Formula  Symmetry  System  Method  Remark  Electron effective mass [electron masses]
Ba2ZrPbO6  P4/mmm, no. 123  +0.5% biaxial strain in the (110) plane  PBE  -  0.29
YIn2AlO6  R3, no. 146  +0.8% uniaxial strain along [0001]  SCAN  -  0.32
ordered Hg0.5Zn0.5S  P3m1, no. 156  -  LDA  -  0.06
YSc2InN4  Cmme, no. 67  -  PW91  -  0.26
ordered Sn0.2Si0.8C  I-4, no. 82  -  GFN1-xTB (tight binding)  doubtful  0.44
Pb2ZrTiO6  Amm2  -  PBE  doubtful  0.52
α-CsPbI3  Pm-3m, no. 221  -  PBEsol  -  0.16
Mn2SeSO8  Amm2, no. 38  -  r²SCAN  -  0.54